Formula & Space group & Theory & Formation energy [eV per atom] \\
\hline
ordered Cs$_{0.5}$Rb$_{0.5}$Cl & P4/mmm & PBEsol & -1.97 \\